Computed values

## XeF2 adsorbed on H-terminated Si(111), with one H on each top Si atom, intact molecule, surface coverage 0.87 nm^-2
r2SCAN+rVV10 results
remark: at best metastable, as a reacted form is lower in r2SCAN+rVV10
d_min(Xe_ads···H_surf), nonbonded: 3.10 angstrom
largest adsorption-induced change in Xe-F bond length: 0.010 angstrom